Calculated properties

Al1 N1 in P6₃mc, B4 phase, fixed isotropic pressure 8 GPa, tensile axis [0001], all other stresses relaxed, hydrostatic state as the reference for stress and strain
functional: DFT-r2SCAN
distance between the Al-N neighbours that the load stretches most (at 0% tensile strain): 1.877 Å
distance between the Al-N neighbours that the load stretches most (at 1% tensile strain): 1.884 Å
distance between the Al-N neighbours that the load stretches most (at 2.5% tensile strain): 1.897 Å
distance between the Al-N neighbours that the load stretches most (at 5% tensile strain): 1.922 Å
distance between the Al-N neighbours that the load stretches most (at 7.5% tensile strain): 1.955 Å
distance between the Al-N neighbours that the load stretches most (at 10% tensile strain): 1.993 Å